Computed values

We ran DFT (PBEsol) on monoclinic Pt3SSe3Te2 (Cm, monoclinic) and found that its shortest S nearest-neighbour distance is 2.382 angstrom and its longest center-to-vertex distance in the S coordination polyhedron is 2.432 angstrom.
We ran SCAN+rVV10 on rhombohedral CdPb4S3Se2 (R3m, rhombohedral) (under biaxial strain of +1.5% in the (11-20) plane) and found that its calculated direct gap Eg,dir is 0.928 eV.
We ran DFT (PBEsol) on monoclinic SnSrN2O8 (C2/m, monoclinic) and found that its volume is 11.7 Å³ per atom.
We ran r2SCAN meta-GGA on H4MnO2Cl2 (C2/m) (-3% uniaxial strain along [001]) (remark: not the ground state) and found that its highest spin magnetic moment among all atomic sites is 4.548 μ_B, its strain-induced change in total energy is 1.769 meV/atom and its stress along the uniaxial loading direction (positive for tension) is -1.273 GPa.
When rhombohedral CoScF6 (R-3, rhombohedral) is calculated with BEEF-vdW (remark: doubtful: the average over energy may be far from the value at the Fermi level itself, and can even change the other way), the density of states within about 0.2 eV of the Fermi energy is 0.664 states/eV per atom.
When BeZn3Te4 (I-42m) is calculated with DFT (PBEsol), the modulus of rigidity (Hill average) is 27.44 GPa, the Young's modulus (Voigt–Reuss–Hill average) is 70.21 GPa, the C11 is 77.99 GPa, the C12 is 40.99 GPa and the C13 is 40.80 GPa.
When triclinic Ni4RuCo3Si4 (P-1, triclinic) is calculated with SevenNet-l3i5 (machine-learned potential) (remark: doubtful: it relaxed to a cell whose proportions differ from the given one's by over 8%), the formation energy per atom is -0.52 eV/atom.
When trigonal Zn5MgSe2Te4 (P3m1, trigonal) is calculated with HSE06 hybrid DFT, the calculated bandgap energy is 1.66 eV.